First-principles data

a shorted capacitor of polar (Pca21) Hf0.5Zr0.5O2 (111) between Ir(111) electrodes, 10 cation planes thick, ordered alloy, fcc Ir strained to fit the film, abrupt single-domain model, polarization counted from cubic fluorite, at the interface that the polarization points toward | r2SCAN+rVV10 (remark: not checked against measurements) | Hf(film)–Ir(electrode) contacts per unit interface area: 13.3 per nm² | shortest contact distance between film Hf and electrode Ir atoms: 2.95 angstrom | mean contact distance between the film's hafnium and the electrode's iridium atoms: 3.28 angstrom